Calculated properties

## a 5-atom Zn cluster on TiN(111), with a full layer of F in the places of the next N, lowest flat-lying form
r2SCAN+rVV10 results
remark: an idealized termination
d_min(Zn-Zn) in the cluster: 2.67 Å
nearest-neighbour distance to surface F: 3.14 Å
overall charge state of the cluster from Bader charge analysis: 0.16 e
Hirshfeld net spin population N↑ − N↓ of the cluster: 0.0 Bohr magnetons
metal–support adhesion energy of the whole cluster, with the free cluster held in its adsorbed shape (positive if bound): 0.71 eV

## Zn3/Mo(110), most stable flat-lying geometry
r2SCAN+rVV10 results
d_min(Zn-Zn) in the cluster: 2.65 Å
nearest-neighbour distance to surface Mo: 2.57 Å
overall charge state of the cluster from Bader charge analysis: -0.36 e
Hirshfeld net spin population N↑ − N↓ of the cluster: 0.0 Bohr magnetons
metal–support adhesion energy of the whole cluster, with the free cluster held in its adsorbed shape (positive if bound): 5.83 eV